Simulation summary

ordered In₀.₅Al₀.₅N [I4̄2d, No. 122], (110) facet, 6.6 Å film by PBE0@PBE → ionization potential (IP) 6.46 eV
rutile magnesium difluoride, (001) facet, 10.7 Å film by rVV10 → ionization potential (IP) 7.95 eV